Calculated properties

a-InGaO (In:Ga = 1:1), O atom (neighbours Ga at 1.90 Å (which has 5 O), In at 2.20 Å (5 O), In at 2.23 Å (6 O), In at 2.34 Å (5 O); 3.64 Å from the defect) at an O vacancy holding one H (charge -1; as H on metal; the missing O was bonded to 1 In and 2 Ga; nearest metals Ga at 1.9 Å, Ga at 2.0 Å, In at 2.2 Å, In at 3.1 Å and Ga at 3.2 Å)
functional: HSE06 on r²SCAN geometries
remark: such values missed their lab check; a learned potential made the glass; it may ionize in a larger cell; metals trap two of the electrons, and in HSE06 such forms are almost never as stable as charge +1; the sign means little, as η is near 1
quadrupole coupling C_Q of ¹⁷O: 1.67 MHz
field-gradient asymmetry η: 0.92